PBEsol predicts that Y2NiIn (P4/mmm) has a density of states within about 0.2 eV of the Fermi energy of 0.642 states/eV per atom, a Hill shear modulus of 32.19 GPa, a modulus of elasticity (Hill average) of 84.14 GPa, a C11 of 118.1 GPa, a C12 of 44.87 GPa and a C13 of 57.55 GPa.

SCAN+rVV10 predicts that a (0001) film of Ca3Mg4Y2 (about 10 Å thick (on the ordered crystal's own axes)) has a workfunction of 2.68 eV.

vdW-DF2 predicts that PbSn2ZnSe4 (P2/m) has a density of states within about 0.4 eV of the Fermi energy of 0.179 states/eV per atom.

PBEsol+DMFT gives a Hf substitutional on Ti (Hf_Ti) (4-fold site) in BaTi4O6 (P4/mmm) (1 of 12 replaced) a maximum dynamically screened moment of a d shell in the paramagnetic state of 0.266 μ_B and a highest instantaneous on-site magnetic moment of the d electrons of 1.472 μ_B.

vdW-DF2 gives a Cd substitutional on Sn (Cd_Sn) in CaZnSn (F-43m) (1 of 8 replaced) (remark: doubtful: it includes the strain energy of another functional's geometry) a substitutional energy of 0.51 eV.

r2SCAN predicts that a (1 1 0)-oriented In3Se2S2 surface (C2/m) (thickness t = 11.1 Å) has an E_surf of 0.44 J/m².

r2SCAN+D3(BJ)-ATM gives ScIn2N3 (P-3m1) an orientationally averaged effective hole mass (harmonic average) of 0.427 mₑ.

PBEsol gives an Al substitutional on Cd (Al_Cd) in BeCdSi2As4 (I-4) (1 of 4 replaced) a substitutional energy of 0.10 eV.